We ran r²SCAN+rVV10 on monoclinic AgCl$_{2}$ (C2/m) and found that its formation energy is -0.6 eV per atom. When tetragonal SnCu$_{4}$Te$_{4}$ (I4/mmm) is calculated with r²SCAN+rVV10, the formation energy is 0.0 eV per atom. We ran r²SCAN+rVV10 on Sn7Se50 (P1) (no spin) and found that its formation energy is -0.1 eV per atom. We ran r2SCAN meta-GGA on orthorhombic Sc$_{2}$Sr$_{2}$O$_{5}$ (Pbcm) and found that its formation energy is -3.5 eV per atom. We ran r2SCAN meta-GGA on rhombohedral RhInF$_{6}$ (R$\bar{3}$) and found that its formation energy is -2.3 eV per atom. We ran r2SCAN meta-GGA on triclinic Al$_{2}$GaCuPN$_{5}$ (P1) and found that its formation energy is -0.9 eV per atom. When triclinic NiTl$_{2}$GeO$_{5}$ (P1) is calculated with r²SCAN+U, the formation energy is -1.2 eV per atom. When HfCrSn2 (Pmmm) is calculated with r2SCAN meta-GGA, the formation energy is 0.0 eV per atom. When Al2Hf3N5 (R3m) is calculated with r2SCAN meta-GGA, the formation energy is -1.7 eV per atom. We ran r2SCAN meta-GGA on triclinic SnZrSc$_{2}$O$_{6}$ (P1) and found that its formation energy is -3.2 eV per atom. We ran r2SCAN meta-GGA on monoclinic Bi$_{3}$RhCa$_{3}$ (P2$_{1}$/m) and found that its formation energy is -0.8 eV per atom. We ran r²SCAN+rVV10 on trigonal Rh$_{2}$SbTe$_{6}$ (P$\bar{3}$1c) (non-spin-polarized) and found that its formation energy is -0.3 eV per atom. We ran r2SCAN meta-GGA on rhombohedral AlGe$_{4}$ (R$\bar{3}$m) and found that its formation energy is 0.2 eV per atom. When trigonal Nb$_{3}$N$_{2}$ (P$\bar{3}$1m) is calculated with r2SCAN meta-GGA, the formation energy is -1.1 eV per atom. We ran r²SCAN+rVV10 on HgBeTe2 (Pna2_1) and found that its formation energy is -0.3 eV per atom. We ran r2SCAN meta-GGA on h-MgO (P63/mmc) and found that its formation energy is -2.9 eV per atom. Experiment gives MgO (fcc, Fm-3m) a formation enthalpy of -143.84 kcal/mol, or -3.1188 eV/atom (298 K). When orthorhombic In$_{2}$O (Pbcm) is calculated with r2SCAN meta-GGA, the formation energy is -1.0 eV per atom. When BaCaS2 (C2/m) is calculated with r2SCAN meta-GGA, the formation energy is -2.4 eV per atom. When trigonal InMg$_{4}$PSe$_{4}$ (P3m1) is calculated with r²SCAN+rVV10, the formation energy is -1.2 eV per atom. We ran r2SCAN meta-GGA on Mo2O3 (P21/m) and found that its formation energy is -1.7 eV per atom. We ran r2SCAN meta-GGA on AlPO4 (P6222) and found that its formation energy is -2.8 eV per atom. As measured, AlPO4 (berlinite, P3121) has a formation enthalpy of -1733.4 kJ/mol (298.15 K). When tetragonal HfBa$_{3}$O$_{5}$ (P4/mmm) is calculated with r2SCAN meta-GGA, the formation energy is -3.2 eV per atom. When Si3O5NH (Cm) is calculated with r²SCAN+rVV10, the formation energy is -2.5 eV per atom. We ran r²SCAN+U on MnNbO3 (P-1) and found that its formation energy is -2.5 eV per atom. We ran r²SCAN+rVV10 on monoclinic Bi$_{2}$Na (C2/m) and found that its formation energy is -0.2 eV per atom. We ran r2SCAN meta-GGA on monoclinic Sc$_{2}$SrO$_{2}$ (C2/m) and found that its formation energy is -2.4 eV per atom. When rhombohedral V$_{2}$Fe$_{4}$SrO$_{12}$ (R$\bar{3}$) is calculated with r²SCAN+U, the formation energy is -2.2 eV per atom. We ran r2SCAN meta-GGA on trigonal BeMn$_{6}$Nb$_{6}$Si$_{3}$As$_{2}$ (P321) and found that its formation energy is -0.5 eV per atom. We ran r²SCAN+rVV10 on orthorhombic Si$_{2}$O$_{6}$C (Pmn2$_{1}$) and found that its formation energy is -2.4 eV per atom. We ran r2SCAN meta-GGA on orthorhombic AlFeGe$_{2}$ (Cmce) and found that its formation energy is 0.1 eV per atom. We ran r2SCAN meta-GGA on orthorhombic Ca$_{2}$Tl$_{2}$O$_{5}$ (Cmcm) and found that its formation energy is -1.9 eV per atom. When cubic NiTi$_{5}$N (Fd$\bar{3}$m) is calculated with r2SCAN meta-GGA, the formation energy is -0.6 eV per atom.